First-principles data

[r²SCAN+rVV10] AgF₁₂Ta₂(001) slab in P-1, F termination above F and TaF: surface energy γ = 0.1 J/m2
[r2SCAN] O₆SrTa₂(10-1) slab in C2/m, O termination above O and Ta: surface energy γ = 0.7 J/m2
[r2SCAN] α-FSY(101) slab in P4/nmm, S termination above F: surface energy γ = 1.1 J/m2
[r2SCAN] Ca₂In(101) slab in Pnma, Ca termination above In and Ca: surface energy γ = 0.7 J/m2
[r2SCAN] sigma-AlTa₂(001) slab in P4₂/mnm, a half layer of Ta termination above Ta₆Al₅: surface energy γ = 2.5 J/m2
[r2SCAN] Nb₄Ti(113) slab in Fmmm, Nb termination above Nb and Ti: surface energy γ = 2.3 J/m2
[r2SCAN] B₄LaOs₄(100) slab in P4₂/n, B termination above B and Os: surface energy γ = 2.4 J/m2
[r2SCAN] Ho₂O₂S(01-11) slab in P-3m1, O termination above Ho: surface energy γ = 0.8 J/m2